Simulation summary

We ran r2SCAN+rVV10 on the reaction O-ZrCl3* + H2O → O-ZrCl2(OH)* + HCl (co-reactant's ligand exchange; following O-H* + ZrCl4 → O-ZrCl3* + HCl; the grafted Zr is bonded to two O and one OH of the surface) on hydroxylated HfO<sub>2</sub>(-111) of the monoclinic phase, with 2.3 terminal and 2.3 bridging OH groups per nm² (lateral cell size 1.31 nm²) and found that its length of the newly formed Zr–O bond in the product is 1.92 Å.

We ran r2SCAN+rVV10 on the reaction In-O-H* + ZrCl4 → In-O-ZrCl3* + HCl (next cycle's ligand exchange; following O-H* + InMe3 → O-InMe2* + CH4 and then O-InMe2* + H2O → O-InMe(OH)* + CH4 and then O-InMe(OH)* + H2O → O-In(OH)2* + CH4; the grafted In is bonded to one O and one OH of the surface) on α-cristobalite SiO2(101) with 4.9 single silanols per nm² (1.63 nm² cell) (remark: the starting surface has a lower form) and found that its length of the newly formed Zr–O bond in the product is 1.89 Å.

We ran r2SCAN+rVV10 on the reaction O-Zr(NMe2)3* + OH → O-Zr(NMe2)2(OH)* + NMe2 (ligand's substitution by a radical; following O-H* + Zr(NMe2)4 → O-Zr(NMe2)3* + HNMe2; the grafted Zr is bonded to two O of the surface) on m-ZrO<sub>2</sub>(-111) surface hydroxylated with 4.5 bridge-bonded OH per nm² (lateral cell area of 1.33 nm²) and found that its Zr-O bond length of the newly formed bond in the product is 2.12 Å.